HSE06 gives a (001) slab of BeSnSb2 (I-42d) (terminated by half a layer of Sb, with BeSn beneath, from the bulk band edges) an EA of 4.38 eV.
HSE06 gives a (001) slab of titanium(IV) oxide-II (O-terminated, with Ti beneath, from the bulk band edges) an EA of 3.98 eV. When TiO2 (phase not stated) is measured, the electron affinity is 3.9 eV.
r2SCAN with HSE06 band edges predicts that a substitutional Li impurity at the Zn site in BaZn2Si2O7 (Cmcm) (remark: further charges may be stable) has a FWHM at 300 K of the luminescence from electron capture by a centre of charge 0 of 0.77 eV.
r2SCAN with HSE06 band edges gives Ca2Al2O5 (C2A) (Fmmm) a p-type pinning level above the valence band edge of 0.49 eV and an n-type pinning energy below the conduction band minimum of 0.24 eV.
r2SCAN gives a (110) slab of Li2AgPb (F-43m) (Li2AgPb-terminated, with Li2AgPb beneath) an isotropic surface stress f (tensile positive) of 0.3 N/m.
r2SCAN with HSE06 band edges predicts that a substitutional C impurity at the As site in chalcopyrite zinc germanium diarsenide has a trap level E_t − E_v (0/-) of 0.01 eV and a trap depth E_c − E_t (0/-) of 1.02 eV.
HSE06 predicts that a (11-20) slab of Cu3VTe3Se (R3m) (terminated by half a layer of Cu2Te2, with CuVTeSe beneath, from the bulk band edges) has a VBM depth below vacuum of 4.61 eV.
r2SCAN with HSE06 band edges predicts that a substitutional La impurity at the Ca site in Ca9CdO10 (C2/m) (site 4h at 0 0.3 0.5, in the growth that favours it most) (remark: further charges may be stable) has a formation energy with the Fermi level at midgap of 0.52 eV.
HSE06 gives a (101) slab of ZrP2S8 (P-4n2) (terminated by half a layer of S, with S beneath, from the bulk band edges) an EA of 4.23 eV.
HSE06 gives the (20-1) surface of MnCr2Se4 (C2/m) (ending in Se over Cr, Se and Mn, from the bulk band edges) an EA of 4.51 eV.
r2SCAN+rVV10 with HSE06 band edges gives N on Se's site in AgIn2PSe2 (I-4m2) (in the growth that favours it most) (remark: further charges may be stable) a formation energy at the VBM for charge state +1 of 3.98 eV, a formation energy at the VBM for charge state 0 of 3.25 eV and a formation energy at the VBM for charge state -1 of 3.75 eV.
r2SCAN predicts that the (001) surface of Ag2ZnSnS4 (I-42m) (ending in half a plane of Ag over 2 S) has a surface energy γ of 0.38 J/m^2.
HSE06 predicts that a (10-11) slab of SrMgCoF6 (P-31c) (F-terminated, with F and Co beneath, from the bulk band edges) has an EA of 1.57 eV.
r2SCAN predicts that a configurationally random alloy of Gd3Nb0.5Sb0.5O7 (Cmcm) (remark: The cell didn't keep the structure that is given, since the atoms of one kind of site moved 0.18 Å together, so its values are those of a distorted form) has an average sphere-integrated spin moment magnitude per Gd atom of 6.85 μB.
HSE06 predicts that a (110) slab of monoclinic potassium yttrium double tungstate (O-terminated, with 2 O beneath, from the bulk band edges) has a VBM depth below vacuum of 8.04 eV.
r2SCAN gives a (11-22) slab of SrPdTeO6 (P312) (O-terminated, with 2 O beneath, from the bulk band edges) a VBM depth below vacuum of 6.85 eV.